Q: What does rigid-ion Morse (force field) give for a (100) slab of alpha-PbO2-type O2Sn (9.5 Å film)?
A: The surface energy is 2.64 J/m².

Task: estimate the PET-OMAD-S (machine-learned potential) result for a (11-20) slab of rhombohedral Be4CdS3Se2 (R3m, rhombohedral) (3.6 Å film).
Answer: surface energy 0.36 J/m²

Task: estimate the DFT (r2SCAN) result for a (100) slab of tetragonal HfNi2Si2 (I4/mmm, tetragonal) (3.7 Å film).
Answer: surface energy 2.23 J/m²

Q: What does DFT (PBEsol) give for a (110) slab of cubic BeCoGeNi (F-43m, cubic) (7.7 Å film)?
A: The surface energy is 1.59 J/m².

Task: estimate the EAM (force field) result for a (100) slab of monoclinic FeNi4Pd2 (C2/m, monoclinic) (8.5 Å film).
Answer: surface energy 1.84 J/m²

Task: estimate the SevenNet-0 (machine-learned potential) result for a (100) slab of MnP-type CrP (5.3 Å film).
Answer: surface energy 2.01 J/m²

Q: What does PET-OMat-S (machine-learned potential) give for a (111) slab of cubic Cl6Cs2Ge (Fm-3m, cubic) (17.7 Å film)?
A: The surface energy is 0.05 J/m².

Q: What does DFT (PBE) give for a (11-20) slab of rhombohedral C2TiZr (R-3m, rhombohedral) (4.8 Å film)?
A: The surface energy is 3.31 J/m².

Q: What does DFT (PBEsol) give for the (110) surface of YAuPb (F-43m) (4.8 Å film)?
A: The surface energy is 1.10 J/m².

Task: estimate the DFT-LDA result for a (110) slab of pyrite-type Se2Zn (9.0 Å film) (remark: doubtful: it includes the strain energy of another functional's geometry).
Answer: surface energy 0.55 J/m²

Task: estimate the DFT (PBE) result for the (11-20) surface of AlBN2 (R3m) (5.7 Å film).
Answer: surface energy 0.64 J/m²

Task: estimate the PW91 result for a (110) slab of orthorhombic AsGa2P (Pmc2_1, orthorhombic) (3.4 Å film) (remark: doubtful: it includes the strain energy of another functional's geometry).
Answer: surface energy 0.44 J/m²

Q: What does DFT (PBE) give for a (110) slab of tetragonal C2HfZr (P4/mmm, tetragonal) (9.3 Å film)?
A: The surface energy is 1.77 J/m².

Q: What does DFT (r2SCAN) give for a (100) slab of tetragonal FeMnNi2 (I-4m2, tetragonal) (3.6 Å film) (remark: doubtful: it includes the strain energy of another functional's geometry)?
A: The surface energy is 2.01 J/m².

Q: What does vdW-DF-cx give for the (010) surface of PtPdGeSi (Pmc21) (18.5 Å film) (remark: doubtful: it includes the strain energy of another functional's geometry)?
A: The surface energy is 2.09 J/m².

Q: What does MACE-MPA-0 (machine-learned potential) give for the (11-20) surface of MgZnO2 (R-3m) (6.1 Å film)?
A: The surface energy is 1.66 J/m².